First-principles data

harmonic transition-state theory on RPBE//rev-vdW-DF2 predicts that splitting of chemisorbed SiCl3CH3 into adsorbed SiCl2CH3 and a chlorine adatom on Si-terminated C54-type TiSi2(111) has a log10 of the reverse reaction rate per site in s⁻¹ at unit coverages and 300 °C of 3.8 and a log10 γ at 300 °C, γ = reaction probability per gas-surface collision of -15.2.

PBE0-D3(BJ) predicts that the gas-phase reaction cyclo[CH(SiI3)CHCHCHCH] → cyclo[C(SiI2)CHCHCHCH] + HI (remark: the same calculation in ωB97M-V missed its lab check on main-group barriers; the saddle lies below the separated products) has an activation enthalpy at 298 K (one step) of 256.3 kJ mol⁻¹ and an entropy of activation at 298 K and 1 bar for a single step of 7 J/(mol K).

r2SCAN+rVV10//rev-vdW-DF2 gives loss of one Cl from SiClOC(CH3)(CHC(CH3)(O))* to form SiOC(CH3)(CHC(CH3)(O))* and Cl* on Si-terminated CoSi2(111) (remark: not checked against measurements) a reaction energy at infinite separation of the adsorbed species of 0.42 eV.

harmonic transition-state theory on optB88-vdW//rev-vdW-DF2 predicts that the surface dissociation step Ti(NH)F* + * → TiNF* + H* on N/Ti-terminated TiN(100) (remark: the same calculation in rev-vdW-DF2 missed its lab check on barriers; the barrier may be too low, as DFT didn't follow the whole path) has a 200 °C forward rate constant, log10(k/s⁻¹) of 2.7, a 300 °C forward rate constant, log10(k/s⁻¹) of 4.4, a 400 °C forward rate constant, log10(k/s⁻¹) of 5.6 and a log10 of the reverse reaction rate per site in s⁻¹ at unit coverages and 300 °C of 11.7.

PBEsol ΔSCF on r2SCAN+rVV10 geometries gives a surface Ru atom (bonded to 9 Ru, and to N of the adsorbate; level with the adsorbate-free surface's top heavy atom; one of 3 alike) beside the adsorbed product of the step N2H4 → NHNH2* + H* (N2H4 dissociates at a bond to H) on Ru(0001) (clean surface) (adsorbed at an areal density of 0.99/nm²) (remark: the product may have lower forms) a Ru 3d5/2 core-level binding energy relative to EF (calibrated against one experimental peak) of 279.84 eV and a Ru 3d5/2 BE shift from the substrate signal of -0.15 eV.

TASK on r2SCAN geometries gives Cd-substituted InP (F-43m, 3.7% Cd occupancy on the In site, 7.3×10²⁰ cm⁻³) (neutral dopant repeated periodically, cell clamped at the dopant-free r2SCAN+rVV10 lattice, SO coupling ignored) (remark: not checked against measurements) a number of free holes per dopant atom of 1.

r2SCAN on r2SCAN+rVV10 geometries predicts that a surface O atom (bonded to 2 Al, and to Hf of the adsorbate; accepting an H bond from O; level with the adsorbate-free surface's top heavy atom) beside the adsorbed product of the step O-H* + HfBr4 → O-HfBr3* + HBr on hydroxylated α-Al2O3 (0001) facet with bridge-bonded OH at a surface concentration of 15.3/nm² (adsorbed at an areal density of 0.73/nm²) (remark: the product may have lower forms) has a Bader atomic charge q(O) in the electronic ground state of -1.45 e and a Bader charge on core-ionised O, counting the hole's positive charge of -0.86 e.

RPBE//r2SCAN+rVV10 gives the etch step (*CH2)SiF2(CH3) + HF(g) → *CH3 + SiF3(CH3)(g) (HF breaking the last Si-C back bond) on hydroxylated α-cristobalite SiO2(101) (4.9 OH/nm², single silanols) (computational cell spanning 1.63 nm² in the surface plane) (remark: r2SCAN+rVV10 missed its lab check on barriers) an activation energy from the adsorbed state of 1.96 eV, a transition-state energy relative to the separated reactants of 1.65 eV and a reverse barrier from the adsorbed products of 3.02 eV.

ωB97M-V//r2SCAN+rVV10 predicts that the reaction Hf(Me2amd)2* + F* + H(Me2amd)(g) → Hf(Me2amd)3* + HF(g) (Me2amd = N,N'-dimethylacetamidinate) at a top Hf atom (originally bonded to 6 F) on HfF4(100) (1.52 nm² cell) (remark: not checked against measurements; a state may be metastable) has a reaction energy ΔE for taking up the ligand of 0.89 eV.

RPBE//rev-vdW-DF2 gives F adlayer on the mixed Ni/Si-terminated NiSi(111) surface (1.16 nm² of surface per periodic cell) (remark: not checked against measurements; the surface itself rearranges; at best metastable in rev-vdW-DF2; may be far too high, as forms that rebuild the surface were set aside) an E_f per adsorbate at 14.7 nm⁻² (average, referenced to F2(g)) of -3.27 eV.

RPBE//r2SCAN+rVV10 gives the reaction 1/2 N2(g) → N(surface) on initially clean Cu(100) after adsorption of 15.8 N atoms per nm² (simulation cell with a 1.01 nm² cross-section parallel to the surface) (remark: r2SCAN+rVV10 missed its lab check; a rebuilt layer, which a real surface needn't reach) an avg. reaction energy, zero to current coverage of 1.34 eV and a mean differential reaction energy over the coverage step from 11.8 per nm² to this coverage of 1.10 eV.

ωB97M-V/C-PCM//B3LYP-D4 predicts that the aqueous cleavage of the Ga-N bond of Ga(OH)2(H2O)-NH2 (a cluster model of GaN) by HBr (3 further explicit waters, etchant at 1 mol/L, its parts already together, a path on which the metal first binds the new group) (remark: this method missed its lab check; the metal has fewer neighbors than in many solids, so may react far more easily than its film; the metal may hold too few waters; ωB97M-V's barriers on metals are below measured ones) has an activation free energy at 25 °C (largest rise from the reactants or any earlier minimum) of 34.3 kJ mol⁻¹ and a log10 k (Eyring, per bond, k in s⁻¹, 25 °C, 1 M preassociated etchant) of 6.8.